With HSE06@PBE, we obtain for Cs2Cd3N2S [P6/mmm] a computed energy band gap of 0.88 eV.

Calculations on GeSiC$_{2}$ [P6$_{3}$mc] (keeping the TiSiC$_{2}$ lattice) with DFT-PBE yield a computed energy band gap of 1.90 eV.

With DFT-PBE, we obtain for V$_{6}$SnGe (vanadium tin germanide) [Pm$\bar{3}$] ((001) plane strained biaxially by -3%) a DOS near E$_{F}$ (about ±0.2 eV) of 1.208 states/eV per atom, a ΔE vs. the undeformed cell of 22.73 meV/atom and a direction-averaged in-plane stress σ$_{ip}$ (positive for tension) of -9.732 GPa.

Calculations on Sc$_{2}$PBr [P4/mmm] with PET-MAD-S 1.6 (machine-learned potential) yield a lowest zone-center optical phonon frequency (negative if imaginary) of 25.23 cm-1.

Calculations on SbTe [Fm$\bar{3}$m] with revTPSS yield a mean atomic volume of 30.7 Å3/atom.

With CHGNet 0.3.0 (machine-learned potential), we obtain for a nanosheet of SnSSe (remark: without LO-TO splitting) a highest Γ-point phonon frequency of 238 cm-1.

With DFT-PBE, we obtain for Ba$_{2}$TaSnO$_{6}$ (barium tantalum tin oxide) [P4/mmm] ((100) plane strained biaxially by +1.2%) a DOS near E$_{F}$ (about ±0.2 eV) of 0.094 states/eV per atom.

With DFT-PBE, we obtain for Pd$_{5}$CaSe (palladium calcium selenide) [P4/mmm] (remark: doubtful: it includes the strain energy of another functional's geometry) an E$_{form}$ of -0.39 eV atom⁻¹.